Calculations on a cobalt-on-hafnium substitution (CoHf) in HfC (hafnium carbide) (Fm-3m) (rich limits from the elemental reference phases or the onset of spontaneous vacancy formation, neglecting secondary compound phases) with r²SCAN (remark: not checked against measurements) yield a solution energy of Co under Hf-rich conditions, relative to bulk Co of 5.00 eV and a solution energy of Co under C-rich conditions, relative to bulk Co of 3.55 eV.
With rev-vdW-DF2, we obtain for an ordered monolayer of the thiol C11H25NS (R-SH → RS* + ½ H2, R = 11-aminoundecyl) on bare (110)-oriented RuAl surface (packing density 3.19 molecules/nm², 2 per supercell) (remark: not checked against measurements; r2SCAN+rVV10's magnetism here may be an artefact) a per-molecule reaction energy ΔEr (from the uncoated surface and gaseous reactant, ΔEr < 0 favorable) of -3.06 eV, an areal reaction energy ΔE/A (uncoated surface and gas as reference, ΔE < 0 favorable) of -9.8 eV/nm² and a Φ_bare of 4.97 eV.
With r²SCAN, we obtain for a magnesium–nitrogen defect pair (MgAl–NO) in alpha-alumina (R-3c) (charge +3, C1 symmetry, atom: the defect's N, with 2 O and 1 Mg as neighbours) an on-site force constant along the stiffest axis (all other atoms fixed) of 44.9 eV/Å², a middle eigenvalue of the on-site force-constant matrix with all other atoms held fixed of 28.8 eV/Å² and an on-site force constant along the softest direction (all other atoms fixed) of 8.06 eV/Å².
Calculations on the aqueous-phase hydrolysis of the Si-O linkage by H₃O⁺ in the Si(CH₃)(OH)₂-OH cluster representing a low-κ organosilicate dielectric (associative attack at 1 molar etchant, with 3 more water molecules included explicitly) with LC-ωPBE-D3(BJ)/SMD//B3LYP-D4 (remark: this method missed its lab check; the change with temperature is unreliable; probably too high, as the hydronium must stay beside the bond) yield a log10(k_Eyring/s⁻¹) per bond at 80 °C with 1 mol/L etchant of -1.0 and a log10(k_Eyring/s⁻¹) per bond at 160 °C with 1 mol/L etchant of -0.3.